DFT results

Formula & Symmetry & Theory & Spin-splitting energy ΔE (VB) [meV] & Energy separation of the spin-split conduction bands [meV] \\
\hline
RbBaSiO$_{3}$(OH) & P2$_{1}$ & r²SCAN with spin–orbit coupling & 0.00 & 0.00 \\